Computed values

compound  system  method  remark  Bader charge of the reacting O atom at the transition state [e]  Bader charge of the reacting H atom at the transition state [e]  Bader charge of the reacting Hf atom at the transition state [e]  Bader charge of the reacting N atom at the transition state [e]
non-crystalline SiO₂ with 4.1 surface OH per nm²  reaction O-H* + O-Hf(NEtMe)3* → (O)2Hf(NEtMe)2* + HNEtMe (later ligand exchange; following O-H* + Hf(NEtMe)4 → O-Hf(NEtMe)3* + HNEtMe; the grafted Hf is bonded to one O of the surface), 1.45 nm² surface cell  r2SCAN+rVV10  one patch of a glass that a learned potential made  -1.55  0.57  2.46  -1.26